PBE gives a two-dimensional structure of Hf4S3Te3Se2 a workfunction of 4.95 eV.
PBEsol predicts that a two-dimensional structure of VS2 (+3% uniaxial strain in its plane, at right angles to a shortest lattice vector) has a workfunction of 5.99 eV.
revPBE gives a two-dimensional structure of TiTe2 a workfunction of 4.77 eV.
SCAN predicts that a sheet of W4Te3S5 (-0.75% biaxial strain in its plane) (remark: doubtful) has a workfunction of 5.15 eV.
PBE gives a two-dimensional structure of TiSnS2Se2 a workfunction of 5.95 eV.
WC predicts that a two-dimensional structure of HfTaSe4 (-2% biaxial strain in its plane) has a workfunction of 5.02 eV.
PBEsol gives a two-dimensional structure of MoReTe4 a workfunction of 4.46 eV.
r²SCAN gives a sheet of ZnGeSe3 (remark: doubtful) a workfunction of 6.36 eV.
rSCAN gives a two-dimensional structure of TiSSe (remark: doubtful) a workfunction of 5.56 eV.
LDA gives a sheet of Ta2PdS6 a workfunction of 5.72 eV.
rSCAN predicts that a two-dimensional structure of Hf3SnSe4Te4 (remark: doubtful) has a workfunction of 5.44 eV.
rev-vdW-DF2 gives a two-dimensional structure of WTaS3Se (remark: doubtful) a workfunction of 5.94 eV.
SCAN gives a two-dimensional structure of HfNbSe4 a workfunction of 5.06 eV.
RPBE gives a two-dimensional structure of MoReS4 (+2.4% biaxial strain in its plane) a workfunction of 4.29 eV.
PBEsol predicts that a two-dimensional structure of Nb2Se2STe (-1% uniaxial strain in its plane, at right angles to a shortest lattice vector) (remark: doubtful) has a workfunction of 5.31 eV.
PBE gives a sheet of Sr2CuO2I2 (+0.5% biaxial strain in its plane) a workfunction of 6.08 eV.